DFT results

## gas-phase reaction Hf(NMe2)3(NiPr2) → HfH(NMe2)3 + iPrN=CMe2
ωB97M-V//PBE0-D3(BJ) results
remark: not checked against measurements
reaction enthalpy at 298 K: 168.6 kJ/mol
Gibbs energy of reaction at 298 K and 1 bar: 109 kJ/mol
Gibbs energy of reaction at 500 K and 1 bar: 67 kJ/mol
Gibbs energy of reaction at 700 K and 1 bar: 25 kJ/mol

## gas-phase dissociative ionization e⁻ + NiCl2(cod) → NiCl(cod)⁺ + Cl + 2 e⁻, cod: 1,5-cyclooctadiene
PBE0-D3(BJ)//ωB97X-D3(BJ) results
remark: not checked against measurements; a ground state's spin is unsure
thermochemical threshold energy at 0 K: 9.99 eV

## gas-phase dissociative ionization e⁻ + PCl2(OtBu) → PCl(OtBu)⁺ + Cl + 2 e⁻
B2GP-PLYP-D3(BJ)//ωB97X-D3(BJ) results
remark: not checked against measurements
thermochemical threshold energy at 0 K: 10.42 eV

## nitrogen incorporated in place of oxygen in an amorphous In-Ga-O network (In-to-Ga ratio of 1 to 1), at an O site originally bonded to Ga at 1.83 Å, In at 2.11 Å, In at 2.16 Å
DFT-r2SCAN results
remark: a learned potential made the glass; not checked against measurements, and a related check on crystals missed; a single hole may be bound too weakly; one site in one model
transition level below conduction band (+1/0): 0.83 eV
transition level below conduction band (0/-1): 0.48 eV
transition level above valence band (+1/0): 0.65 eV
transition level above valence band (0/-1): 1.00 eV

## clean (001) surface of silicon with 2×1 periodicity, reaction BH3(g) → BH2* + H* (dissociative adsorption) at neighbouring atoms of two dimers in one row (bare Ge and bare Ge), 2.36 nm² cell
HSE06-D3(BJ)//r2SCAN+rVV10 results
remark: not checked against measurements
adsorption energy before reaction (negative if bound): -1.84 eV
reaction energy (from the separated reactants to the product): -1.07 eV
reaction energy (from the separated reactants to the product, at the best site found): -1.94 eV

## one Mo atom on free-standing monolayer 1H-MoS2 with two S vacancies, one in each face and as close as they can be, at 2% biaxial tension, where it lands
r2SCAN+rVV10 results
Bader charge of Mo: 0.38 e
Hirshfeld moment of Mo: 0.00 μB
net spin moment: 0 μB
shortest Mo-Mo distance: 2.39 Å
shortest Mo-S distance: 2.62 Å

## a-GaZnO (Ga:Zn = 1:1), Ga atom (neighbours O at 1.82, 1.85 and 1.94 Å; H at 1.64 Å; nearest metal Ga at 2.92 Å; 1.64 Å from the defect) at an O vacancy holding one H (charge 0; as H on metal; the missing O was bonded to 2 Ga and 1 Zn; nearest metals Ga at 1.8 Å, Zn at 2.0 Å, Ga at 2.9 Å, Zn at 3.0 Å and Zn at 3.1 Å)
LAK on r2SCAN geometries results
remark: a learned potential made the glass; this form is never the stable one in HSE06
net s spin on the atom (in its PAW sphere): 0.006 electrons
net p spin on the atom (in its PAW sphere): 0.010 electrons
net d spin on the atom (in its PAW sphere): 0.001 electrons

## hydroxylated monoclinic ZrO2(-111) with 4.5 bridging OH/nm², reaction O-H* + HfCl4 → O-HfCl3* + HCl (first ligand exchange), 1.33 nm² cell
r2SCAN+rVV10 results
remark: not checked against measurements
reaction energy (from the separated reactants to the separated products): -1.96 eV
reaction energy (from the separated reactants to the adsorbed products, before desorption): -2.65 eV
desorption energy of the gaseous product: 0.69 eV

## tetragonal ordered Ge0.25Si0.75 (space group P-4m2, no. 115), Gd incorporated on the Si sublattice, an ordered alloy, on the 2g site with 2 Si + 2 Ge neighbours at a mean 2.38 Å, with the pure elements as reservoirs
rev-vdW-DF2 with HSE06 band edges results
remark: not converged with the cell's size; the guest's 4f shell is frozen; not checked against measurements
formation energy with Fermi level in mid gap: 1.98 eV
most stable charge with Fermi level in mid gap: -1 e

## anatase-phase TiO2 with 2 Al substituted for Ti and 1 O atom removed in a cell of 8 formula units, lowest arrangement found, stress-free
DFT (LDA) results
remark: the same calculation in r2SCAN+rVV10 missed its lab check; a lower form of the rutile cell exists; the anatase cell is partly reconstructed; a lower form of the anatase cell exists; these methods wrongly put other TiO2 phases below rutile
energy relative to the rutile phase: -59.2 meV per formula unit

## an isolated pair of neutral F and Na atoms, lowest electronic state found, spin-unrestricted
scalar-relativistic r2SCAN results
expectation value of S² (0.1 Å apart): 2.00
expectation value of S² (0.125 Å apart): 0.34
expectation value of S² (0.15 Å apart): 0.00
expectation value of S² (0.2 Å apart): 0.00
expectation value of S² (0.25 Å apart): 0.87
expectation value of S² (0.3 Å apart): 6.00

## the reaction SiH2F* → SiH2* + F* on Si-terminated tetragonal WSi2(112)
RPBE//rev-vdW-DF2 results
remark: not checked against measurements
reaction energy (each species adsorbed separately): -0.36 eV

## amorphous phase of InGaZnO4 (3 K/ps quench), In atom (bonded to 5 O; 3.84 Å from the defect) at interstitial H (charge -1; as H on metal; nearest metals Zn at 1.7 Å, In at 1.8 Å, In at 2.8 Å, Ga at 3.3 Å and Zn at 3.5 Å)
DFT-r2SCAN results
remark: not checked against measurements; a learned potential made the glass; usually not the lowest form at this charge; without the cell's charged background, about 0.2 eV higher per unit of positive charge; with the core hole its sign may differ
initial-state In 1s binding-energy shift (relative to its element's mean in the defect-free film): 0.35 eV
initial-state In 1s binding-energy shift (relative to the same atom without the defect): -0.20 eV

## Al(CH3)* dissociation into Al* and CH3* on Mo(111)
RPBE//rev-vdW-DF2 results
activation barrier from the adsorbed reactant: 0.20 eV

## gaseous OsS, name: osmium monosulfide
ωB97M-V//ωB97X-D3(BJ) results
remark: the triplet is spin-contaminated, so the true gap may differ much
electronic energy of the triplet relative to the quintet: 0.47 eV

## gaseous Sn(NMe2)2, name: bis(dimethylamido)tin
binary-encounter-Bethe (BEB) theory on Hartree-Fock orbitals with an ωB97M-V threshold results
remark: not checked against measurements
electron-impact ionization rate coefficient (Maxwellian electrons, kT = 2 eV): 1e-15 m³/s
electron-impact ionization rate coefficient (Maxwellian electrons, kT = 3 eV): 6.2e-15 m³/s
electron-impact ionization rate coefficient (Maxwellian electrons, kT = 5 eV): 3.2e-14 m³/s
electron-impact ionization rate coefficient (Maxwellian electrons, kT = 10 eV): 1.5e-13 m³/s